First-principles data

According to r2SCAN, orthorhombic TiSm2O5 has a largest phonon frequency in the Brillouin zone of 874 cm⁻¹, a maximum ωLO(Γ) of 874 cm⁻¹, an arithmetic mean of the phonon frequencies of 342 cm⁻¹, a θD (from mean phonon frequency) of 656 K, a largest frequency gap in the phonon band structure of 68 cm⁻¹ and an energy of zero-point lattice vibrations of 63.6 meV/atom.
At the r2SCAN level, Mg4As2O (I4/mmm) shows a largest phonon frequency in the Brillouin zone of 560 cm⁻¹, a maximum ωLO(Γ) of 560 cm⁻¹, an arithmetic mean of the phonon frequencies of 230 cm⁻¹, a θD (from mean phonon frequency) of 441 K, a largest frequency gap in the phonon band structure of 0 cm⁻¹ and an energy of zero-point lattice vibrations of 42.8 meV/atom.
According to r2SCAN+rVV10, CdSb2 (I4122) (remark: may be too low, without LO-TO splitting) has a largest phonon frequency in the Brillouin zone of 185 cm⁻¹.
At the r2SCAN level, ordered In0.25Al0.75P (P-43m) shows a largest phonon frequency in the Brillouin zone of 474 cm⁻¹, a maximum ωLO(Γ) of 474 cm⁻¹, an arithmetic mean of the phonon frequencies of 281 cm⁻¹, a θD (from mean phonon frequency) of 539 K, a largest frequency gap in the phonon band structure of 11 cm⁻¹ and an energy of zero-point lattice vibrations of 52.3 meV/atom.